First-principles data

| Crystal | System | Theory | Remark | Result |
|---|---|---|---|---|
| 4H-SiC | oxygen–magnesium complex (O_i–Mg_Si), 4H polytype, charge -2, C1 symmetry, local vibrational mode: the highest of 2 found about its light atoms, mainly a stretch of C-O | HSE06 at r²SCAN's lattice | - | harmonic frequency ω 1268 1/cm |
| amorphous InGaZn4O7 with an amorphous Al2O3 overlayer | Ga atom (bonded to 5 O at 1.84 to 2.01 Å; 4.6 Å into the amorphous InGaZn4O7 from the interface) in a stack | HSE06 ΔSCF | atoms' shifts narrowly missed their lab check; one small model of the interface | Ga 2p chemical shift from the average binding energy in the bulk-like region of the amorphous InGaZn4O7 -0.11 eV |
| methylated a-SiO2 (SiOCH model) with 2.8 Si-CH3 and 1.4 OH per nm² | reaction O-H* + MoCp2H2 → O-MoH2(C5H5)* + CpH (MoCp2H2 = bis(cyclopentadienyl)dihydridomolybdenum), slab cell with a surface area of 1.45 nm² | HSE06-D3(BJ)//r²SCAN+rVV10 | not checked against measurements; one patch of a glass that a learned potential made; the slab may have a lower form | final-state energy with products adsorbed, relative to reactants at infinite separation -0.17 eV; overall reaction energy, separated reactants to separated products 1.21 eV; annealed-surface reaction energy, separated reactants to separated products 0.95 eV; by-product desorption energy 1.38 eV |
| Si3Ge (P-4m2) with C on 4.17% of the Si sites (1.5×10²¹ cm⁻³) | ordered alloy, periodic array of neutral dopants, site beside 4 Si, at the undoped r2SCAN lattice, site symmetry -42m, no spin-orbit coupling | DFT (r2SCAN) | not checked against measurements; another form is close in energy, and other methods may prefer it | valence-band shift ΔE_v relative to the undoped crystal, aligned at the host cores -0.004 eV; Bloch character retained by the valence band edge 93 %; atom-projected weight of C at the valence band edge E_V 2.7 %; doping-induced conduction band edge shift (aligned at the host cores) -0.047 eV; conduction-band-edge spectral weight after doping 98 %; atom-projected weight of C at the conduction band edge E_C 0.0 % |
| RuCp2 adsorbed on Al-terminated RuAl(100) precovered with 5.0 C2H5 per nm² | lateral cell area: 1.61 nm² | rev-vdW-DF2 | this method missed its lab check on clean surfaces | binding energy to the surface (negative if bound) -0.48 eV; adsorption energy penalty vs. the clean surface (positive = weaker binding) 0.09 eV |
| gaseous TiF3(CO) | name: carbonyltrifluorotitanium | ωB97M-V//ωB97X-D3(BJ) | not checked against measurements | EA (adiabatic) 1.80 eV |
| amorphous InGaZnO4 surface bearing 6.9 OH groups per nm² | MoO2Cl2 adsorbed on a full inhibitor layer of butanethiol (bound by BuSH + OH* → C4H9S* + H2O; 5.2 per nm²), less one molecule per cell,, slab cell with a surface area of 1.16 nm² | transition-state theory on r²SCAN+rVV10 | not checked against measurements; one patch of a glass that a learned potential made; the slab has a lower form; with estimated vibrations | Arrhenius E_des for intact molecular desorption at 400 °C 0.57 eV; log10(ν_des / s⁻¹) for desorption of the intact molecule at 400 °C 17.0; log10 of the rate coefficient for molecular desorption in s⁻¹ at 250 °C 11.5; log10 of the rate coefficient for molecular desorption in s⁻¹ at 400 °C 12.7 |
| N dangling bond (backed by two Si) with added H near the interface of nitrided SiO2 on Si(001) | a-SiO2 side of interface 2, d = 2.0 Å | DFT (r2SCAN) | one site in one model; a lower structure may be missing; the same calculation in HSE06 missed its lab check | hydrogen binding energy referenced to the free atom for a Fermi level at the silicon valence band edge (positive when bound) 4.62 eV; dissociation energy to release a free H atom with the Fermi level at midgap of Si (positive if bound) 4.24 eV; energy gained on binding a free hydrogen atom when the Fermi level lies at the conduction band minimum of silicon 3.86 eV |